DFT results

At the DFT (PBEsol) level, Sb at the Cd position in monoclinic CdZn4SeTe4 (#8) (substituted fraction x = 1/5) shows a substitution energy of 2.43 eV.

At the GFN1-xTB (tight binding) level, Se at the Si position in beta-Si3N4 (#176) (substituted fraction x = 1/12) shows a theoretical gap between filled and empty levels of 1.776 eV.

According to r2SCAN meta-GGA, Na at the Ca position in rhombohedral Ca2RuZn3 (#166) (substituted fraction x = 1/8) has a lattice constant a of 5.488 Å, a lattice constant c of 12.77 Å, a mean distance from the doped site to its 16 nearest neighbours of 3.182 Å and a change in volume per atom of -0.509 %.

At the DFT (PBEsol) level, rhombohedral Sc4Pd2CuIn (#166) shows a bulk modulus of 104 GPa.

At the DFT (PBEsol) level, S substituting for O (site 7 of 8) in AgNb3O8 (Cm) (12.5% S) shows a theoretical widest gap near the Fermi level of 1.526 eV and a theoretical gap between filled and empty levels of 1.526 eV.

According to HSE06 hybrid DFT, Br substituting for S (site 1 of 2) in 4H-ZnS (P63mc) (1 in 16) has a substitution energy of 2.50 eV.

According to DFT (PBEsol), rhombohedral Co2MoSi3 (#160) (remark: without LO-TO splitting) has a highest zone-center phonon of 389 cm⁻¹.

At the HSE12 level, monoclinic NiCu2Sn4(010) surface (#12) (thickness t = 8.2 Å) shows a theoretical band gap of 0.00 eV.

According to rVV10, a neutral Ta-on-vanadium antisite defect (site 2 of 2) in orthorhombic TaWV2S8 (#25) (24 atoms per supercell) has a mean outward shift of the defect site's first shell of neighbours of 0.070 Å and a largest shift of a host atom of 0.071 Å.

According to vdW-DF3-opt2, monoclinic CaY3Bi4(110) surface (#13) (thickness t = 11.2 Å) (remark: doubtful: it includes the strain energy of another functional's geometry) has a surface energy of 0.85 J/m².

According to TASK, monoclinic MgAgInSe3(010) surface (#8) (thickness t = 6.4 Å) has a theoretical band gap of 2.21 eV.

At the HSE06 hybrid DFT level, tetragonal Mg5Pt3 (#140) shows a density of states within about 0.4 eV of the Fermi level of 0.310 states/eV per atom.

At the r2SCAN meta-GGA level, rhombohedral Fe2PtNi(10-10) surface (#166) (thickness t = 6.8 Å) shows a magnetic moment of 1.80 μB per atom.

At the r²SCAN-L level, a neutral Mg-on-La antisite in CaMg6La (P-6m2) (48-atom cell, from the pure elements) (remark: doubtful: it includes the strain energy of another functional's geometry) shows a formation energy of 0.58 eV.

According to HSE06 hybrid DFT, Ta2Ru3Si2 (R3m) has a theoretical widest gap near the Fermi level of 0.872 eV and a theoretical gap between filled and empty levels of 0.872 eV.

At the r2SCAN meta-GGA level, a neutral vacant Ag site (site 3 of 4) in triclinic Ag4Al3 (#1) (28 atoms per supercell) shows a mean outward shift of the defect site's first shell of neighbours of -0.041 Å and a largest shift of a host atom of 0.082 Å.

According to r²SCAN+SOC, Al at the Nb position in tetragonal NbIr (#123) (doped with 25% aluminum) has a density of states within about 0.4 eV of the Fermi level of 0.654 states/eV per atom.

According to r2SCAN meta-GGA, a neutral vacant Si site in orthorhombic Sc4Ga3Si (#25) (relative to the pure elements, supercell of 32 atoms) has a formation energy of 2.83 eV.

At the r2SCAN meta-GGA level, rhombohedral Sc4Pd2AuIn (#166) shows a formation energy of -0.81 eV per atom.

At the r2SCAN meta-GGA level, the (100) surface of La4CoBi2 (I4/mmm) (7.4 Å film) shows a work function of 3.00 eV.

According to rVV10, a sheet of trigonal YHBrI (#164) (layer count 2) has an ionization energy of 6.31 eV.

According to DFT (PBEsol), monoclinic Mg4Zn12S4Te11I (#8) (remark: doubtful) has a theoretical widest gap near the Fermi level of 0.468 eV.

At the DFT (PBEsol) level, rhombohedral RuPtAl4 (#166) shows a density of states within about 0.2 eV of the Fermi level of 0.476 states/eV per atom.

At the HSE06 hybrid DFT level, Lu at the Y position (site 2 of 2) in monoclinic Y2ZnO4 (#12) (substituted fraction x = 1/8) shows a theoretical widest gap near the Fermi level of 4.623 eV and a theoretical gap between filled and empty levels of 4.623 eV.

At the r2SCAN meta-GGA level, Cs at the Ba position (8-fold site) in monoclinic Ba3Zn2Sn2 (#12) (substituted fraction x = 1/12) shows a density of states within about 0.4 eV of the Fermi level of 0.530 states/eV per atom.

According to HSE06 hybrid DFT, Be substituting for Zn in Cu2ZnGeTe4 (I-42m) (1 in 5) (remark: doubtful) has a theoretical widest gap near the Fermi level of 0.438 eV and a theoretical gap between filled and empty levels of 0.438 eV.

At the HSE06 hybrid DFT level, Cd substituting for Ni in B20 NiSi (P213) (1 in 16) (remark: doubtful: it includes the strain energy of another functional's geometry) shows a substitution energy of 4.51 eV.

According to SevenNet-l3i5 (machine-learned potential), HgZn2SSe2 (I-4m2) has a bulk modulus of 54 GPa.

According to DFT (PBEsol), cubic Co3Si (#221) has a magnetic moment of 0.27 μB per atom.

At the PET-OMat-S (machine-learned potential) level, tetragonal LaZrPd2 (#123) shows a volume of 21.7 Å³ per atom.

At the PET-OMat-S (machine-learned potential) level, Cu4C4N4SeS3 (R3m) shows a volume of 18.1 Å³ per atom.

According to PBEsol+DMFT, Fe3Al2 (Fdd2) has a largest lasting moment of a d shell in the paramagnet of 1.314 μB, a largest instantaneous moment of a d shell of 2.090 μB and a mass enhancement of the quasiparticles of 2.923.